We ran PBEsol on YGaN2 (P3m1) (remark: without LO-TO splitting) and found that its maximum zone-center phonon frequency (no LO-TO splitting) is 629 1/cm.